| crystal | space group | method | result | experiment |
|---|---|---|---|---|
| La$_{12}$YAl$_3$ | P4/mmm | r2SCAN | nearest neighbours (La–La) 3.52 Å; nearest neighbours (La–Al) 3.53 Å; nearest neighbours (La–Y) 3.55 Å | - |
| TiPtSi | Pnma | r2SCAN | elastic constant (C44) 108 GPa; elastic constant (C55) 114 GPa; elastic constant (C66) 118 GPa | - |
| Nb$_3$BrCl$_7$ | Cm | HSE06 | theoretical least direct gap 1.28 eV | - |
| Sr$_4$PdO$_6$ | R$\bar{3}$c | GW (G0W0@r²SCAN) | theoretical band gap 3.7 eV | - |
| potassium metaniobate (KNbO$_3$) | Amm2 | r²SCAN shifted to the HSE06 gap | refractive index at 589 nm (along a) 2.27; refractive index at 589 nm (along b) 2.24; refractive index at 589 nm (along c) 2.15 | refractive index = 2.33 (perovskite, single crystal, at 514 nm, in the basal plane, 298 K), refractive index = 2.17 (single crystal, at 633 nm, along c) |
| Ho2Fe2O7 | Fd-3m | r²SCAN+U | field gradient Vzz (Fe) 2.80 ×10²¹ V/m²; field gradient's asymmetry (Fe) 0.00 | - |
| nickelous sulfate (NiSO$_4$) | Pnma | HSE06 | theoretical band gap 5.2 eV | - |
| Sr$_2$Ag$_5$Ga$_5$ | Pmmm | r2SCAN | formation energy -0.3 eV/atom | - |
| Rb$_2$PuF$_5$ | Pnma | r²SCAN+U | volume 19 Å³/atom | - |
| LaMgPt4 | F-43m | r2SCAN | mean Bader charge (La) 1.58 e; mean Bader charge (Mg) 1.54 e; mean Bader charge (Pt) -0.78 e | - |
| Fe$_8$Si$_2$B$_3$ | Pmmn | r2SCAN | resistivity times mean free path along worst axis 28.8 ×10⁻¹⁶ Ω m²; spin polarisation of current 35 % | - |
| BiFe$_2$ScO$_6$ | R3 | r²SCAN+U | elastic constant (C15) -6.5 GPa | - |